First-principles data

* Al6C3SeS2, (10-10) film, about 10 Å thick ({11-20} on the underlying hexagonal axes), with Ga for the outermost Al: PBE E_vac − E_VBM 4.93 eV
* Ga2SeS [R3m], sheet, 1 layer: PBEsol+D3(BJ) (remark: doubtful) E_vac − E_VBM 5.96 eV
* ordered In0.5Ga0.5P0.5Sb0.5(11-20) surface [#156], 8.4 Å film: HSE06 E_vac − E_VBM 5.34 eV
* zinc-blende ScN(110) surface [#216], 5.1 Å film: r2SCAN E_vac − E_VBM 3.57 eV